Calculated properties

ordered Hf₀.₅Ti₀.₅B₂ (P6/mmm) (1/1 SL) was studied in DFT (PBEsol), where its Drude ħω_p (rms average over x, y and z) equals 4.043 eV, its ωp (basal plane) equals 4.244 eV, its ħω_p,c equals 3.609 eV, its direction-averaged resistivity scaling figure of merit (ρ0λ) equals 22.00 10⁻¹⁶ Ω m², its ρ0λ within the basal plane equals 19.48 10⁻¹⁶ Ω m² and its (ρλ)_c equals 29.68 10⁻¹⁶ Ω m².